- Li$_{2}$InGaSe$_{2}$Te$_{2}$ (P1): DFT (PBEsol) (remark: doubtful) hole eff. mass (directional harmonic avg.) 0.725 m_0
- C8H18N2Te4 (C2/m), at 2 GPa: rev-vdW-DF2 hole eff. mass (directional harmonic avg.) 1.899 m_0